Simulation summary

amorphous InGaZnO4 (cooled at 3 K/ps), O atom (neighbours Ga at 1.92 Å (which has 3 O), In at 2.22 Å (6 O), In at 2.24 Å (5 O), In at 2.24 Å (5 O); 2.85 Å from the defect) at an O vacancy holding one H (charge 0; as H on metal; the missing O was bonded to 3 Ga; nearest metals Ga at 1.7 Å, Ga at 1.9 Å, Ga at 2.2 Å, Ga at 3.0 Å and Zn at 3.4 Å) by r2SCAN (remark: a learned potential made the glass; this form is never the stable one in HSE06) -> local s spin magnetization inside the PAW sphere 0.004 electrons, p spin population ρ_p inside the atom's PAW sphere 0.044 electrons
amorphous Ga-Zn oxide (Ga:Zn = 1:5), Zn atom (neighbours O at 1.92, 1.99 and 2.03 Å; H at 1.71 Å; nearest metal Zn at 2.93 Å; 1.71 Å from the defect) at an O vacancy holding one H (charge 0; as H on metal; the missing O was bonded to 5 Zn; nearest metals Zn at 2.0 Å, Zn at 2.2 Å, Zn at 2.2 Å, Zn at 2.4 Å and Zn at 2.5 Å) by HSE06 on r2SCAN geometries (remark: a learned potential made the glass; it may ionize in a larger cell; this form is never the stable one in HSE06) -> local s spin magnetization inside the PAW sphere 0.004 electrons, p spin population ρ_p inside the atom's PAW sphere 0.006 electrons, d-projected spin population within the atomic PAW sphere 0.002 electrons
amorphous Ga-Zn-O with Ga:Zn = 2:1, Ga atom (neighbours O at 1.84, 1.86 and 1.87 Å; H at 1.60 Å; nearest metal Zn at 3.06 Å; 1.6 Å from the defect) at an O vacancy holding one H (charge 0; as H on metal; the missing O was bonded to 2 Ga and 1 Zn; nearest metals Ga at 1.8 Å, Ga at 2.0 Å, Zn at 2.4 Å, Ga at 3.6 Å and Ga at 3.6 Å) by HSE06 on r2SCAN geometries (remark: a learned potential made the glass; it may ionize in a larger cell; this form is never the stable one in HSE06) -> local s spin magnetization inside the PAW sphere 0.036 electrons, p spin population ρ_p inside the atom's PAW sphere 0.032 electrons, d-projected spin population within the atomic PAW sphere 0.002 electrons
a-In–Ga–Zn–O with cation ratio In:Ga:Zn = 1:4:1, Ga atom (neighbours O at 1.88, 1.90 and 1.98 Å; H at 2.16 Å; nearest metal Ga at 2.64 Å; 1.57 Å from the defect) at an O vacancy with one H 2.2 Å away (charge 0; as H on metal; the missing O was bonded to 3 Ga; the metals nearest to the vacant site are Ga at 1.6 Å, Ga at 1.7 Å, Ga at 2.4 Å, Ga at 3.7 Å and Ga at 3.7 Å) by HSE06 on r2SCAN geometries (remark: a learned potential made the glass; this form is never the stable one in HSE06) -> local s spin magnetization inside the PAW sphere 0.086 electrons, p spin population ρ_p inside the atom's PAW sphere 0.071 electrons, d-projected spin population within the atomic PAW sphere 0.009 electrons
amorphous Ga-Zn oxide (Ga:Zn = 1:1), Ga atom (neighbours O at 1.83, 1.85, 1.86 and 1.88 Å; nearest metal Ga at 3.02 Å; 4.72 Å from the defect) at an O vacancy holding one H (charge 0; as H on metal; the missing O was bonded to 2 Ga and 2 Zn; nearest metals Zn at 1.8 Å, Ga at 2.1 Å, Zn at 2.6 Å, Ga at 2.8 Å and Zn at 3.1 Å) by LAK on r2SCAN geometries (remark: a learned potential made the glass; it may ionize in a larger cell; this form is never the stable one in HSE06) -> local s spin magnetization inside the PAW sphere 0.004 electrons, p spin population ρ_p inside the atom's PAW sphere -0.001 electrons, d-projected spin population within the atomic PAW sphere 0.000 electrons
amorphous In-Ga-Zn oxide (In:Ga:Zn = 1:1:2), O atom (neighbours Ga at 1.87 Å (which has 4 O), Zn at 1.95 Å (4 O), In at 2.11 Å (3 O); 3.5 Å from the defect) at an O vacancy holding one H (charge 0; as H on metal; the missing O was bonded to 1 In, 1 Ga and 2 Zn; nearest metals In at 1.6 Å, Zn at 2.3 Å, Zn at 2.4 Å, Ga at 2.4 Å and Ga at 3.5 Å) by HSE06 on r2SCAN geometries (remark: a learned potential made the glass; this form is never the stable one in HSE06) -> local s spin magnetization inside the PAW sphere 0.008 electrons, p spin population ρ_p inside the atom's PAW sphere 0.068 electrons
a-In–Ga–Zn–O with cation ratio In:Ga:Zn = 3:2:1, In atom (neighbours O at 2.12, 2.13, 2.15, 2.19, 2.36 and 2.53 Å; nearest metal In at 3.02 Å; 4.49 Å from the defect) at an O vacancy with one H 3.1 Å away (charge 0; as H on metal; the missing O was bonded to 2 In and 2 Ga; the metals nearest to the vacant site are Zn at 2.2 Å, In at 2.2 Å, In at 2.3 Å, In at 2.5 Å and Ga at 3.6 Å) by LAK on r2SCAN geometries (remark: a learned potential made the glass; it may ionize in a larger cell; this form is never the stable one in HSE06) -> local s spin magnetization inside the PAW sphere 0.005 electrons, p spin population ρ_p inside the atom's PAW sphere 0.001 electrons, d-projected spin population within the atomic PAW sphere 0.000 electrons
amorphous In-Ga-O with In:Ga = 1:2, Ga atom (neighbours O at 1.83, 1.84, 1.85 and 1.89 Å; nearest metal Ga at 3.03 Å; 5.36 Å from the defect) at an O vacancy holding one H (charge 0; as H on metal; the missing O was bonded to 1 In and 3 Ga; nearest metals Ga at 1.4 Å, Ga at 2.2 Å, In at 2.3 Å, Ga at 2.7 Å and Ga at 3.3 Å) by HSE06 on r2SCAN geometries (remark: a learned potential made the glass; it may ionize in a larger cell; this form is never the stable one in HSE06) -> local s spin magnetization inside the PAW sphere 0.005 electrons, p spin population ρ_p inside the atom's PAW sphere 0.004 electrons, d-projected spin population within the atomic PAW sphere 0.001 electrons